First-principles data

Al3Ta (I4/mmm), Ta on Al's site, site of multiplicity 2 and symmetry 4/mmm, D022 structure
functional: PBEsol + dilute-defect thermodynamics
remark: not checked against measurements
effective (Arrhenius) formation energy at 300 °C (stoichiometric crystal): 1.29 eV
effective (Arrhenius) formation energy at 300 °C (0.2 at.% excess Al): 3.02 eV
effective (Arrhenius) formation energy at 300 °C (0.2 at.% excess Ta): 0.00 eV

a vacancy of O at the 180° domain wall on (010) in polar orthorhombic (Pca21) Hf0.5Zr0.5O2, with the tetragonal pattern kept and the polar layers in register, cations ordered in planes that alternate along c, charge +2, defect at (0.25, 0.25, 0.25) of the non-polar parent's cell, 4-fold O site, one defect per 53 Å² of wall
functional: LDA on r2SCAN+rVV10 geometries
remark: not checked against measurements; the wall slides freely from some places; uncorrected for its images' field, which can attract the wall
binding energy to the wall (positive if they attract): 0.856 eV